r2SCAN+rVV10 run on hexagonal Sc2ZrAl6 (#191), (10-10)-oriented surface, 19.9 Å film finished: surface energy = 1.51 J/m²